When SrZnO2 in No. 156 is calculated with DD-r²SCANH with spin-orbit coupling, the minimum direct energy gap less the fundamental gap with the dielectric-dependent hybrid DD-r²SCANH is 0.04 eV.
We ran DD-r²SCANH with spin-orbit coupling on MgSnAsP in No. 24 and found that its minimum direct energy gap less the fundamental gap with the dielectric-dependent hybrid DD-r²SCANH is 0.00 eV.
We ran DD-r²SCANH with spin-orbit coupling on Be4GeTe5 in No. 156 and found that its minimum direct energy gap less the fundamental gap with the dielectric-dependent hybrid DD-r²SCANH is 0.42 eV.
We ran DD-r²SCANH with spin-orbit coupling on 1T-PtS2 and found that its minimum direct energy gap less the fundamental gap with the dielectric-dependent hybrid DD-r²SCANH is 0.49 eV.
We ran DD-r²SCANH with spin-orbit coupling on Tl2Ba2Mg11Sb2F34 in No. 2 and found that its minimum direct energy gap less the fundamental gap with the dielectric-dependent hybrid DD-r²SCANH is 0.01 eV.
When NbO2I in Ama2 is calculated with DD-r²SCANH with spin-orbit coupling, the minimum direct energy gap less the fundamental gap with the dielectric-dependent hybrid DD-r²SCANH is 0.23 eV.
We ran DD-r²SCANH with spin-orbit coupling on BiGaO3 in R3c and found that its minimum direct energy gap less the fundamental gap with the dielectric-dependent hybrid DD-r²SCANH is 0.18 eV.
We ran DD-r²SCANH with spin-orbit coupling on InAlF6 in No. 149 and found that its minimum direct energy gap less the fundamental gap with the dielectric-dependent hybrid DD-r²SCANH is 0.25 eV.
We ran DD-r²SCANH with spin-orbit coupling on AgGaAl2Sb2Te2 in P-4m2 and found that its minimum direct energy gap less the fundamental gap with the dielectric-dependent hybrid DD-r²SCANH is 0.00 eV.
When SrCdO2 in No. 166 is calculated with DD-r²SCANH with spin-orbit coupling, the minimum direct energy gap less the fundamental gap with the dielectric-dependent hybrid DD-r²SCANH is 0.47 eV.
When MgZnBe2Te4 in No. 82 is calculated with DD-r²SCANH with spin-orbit coupling, the minimum direct energy gap less the fundamental gap with the dielectric-dependent hybrid DD-r²SCANH is 0.00 eV.
We ran DD-r²SCANH with spin-orbit coupling on delafossite AgScO2 in No. 166 and found that its minimum direct energy gap less the fundamental gap with the dielectric-dependent hybrid DD-r²SCANH is 0.67 eV.
When MgIn3SnP5 in No. 1 is calculated with DD-r²SCANH with spin-orbit coupling, the minimum direct energy gap less the fundamental gap with the dielectric-dependent hybrid DD-r²SCANH is 0.00 eV.
When Hg3V2O6 in No. 12 is calculated with DD-r²SCANH with spin-orbit coupling, the minimum direct energy gap less the fundamental gap with the dielectric-dependent hybrid DD-r²SCANH is 0.00 eV.
We ran DD-r²SCANH with spin-orbit coupling on Mg5CdS6 in No. 12 and found that its minimum direct energy gap less the fundamental gap with the dielectric-dependent hybrid DD-r²SCANH is 0.02 eV.
When NaMoIO6 in No. 18 is calculated with DD-r²SCANH with spin-orbit coupling, the minimum direct energy gap less the fundamental gap with the dielectric-dependent hybrid DD-r²SCANH is 0.03 eV.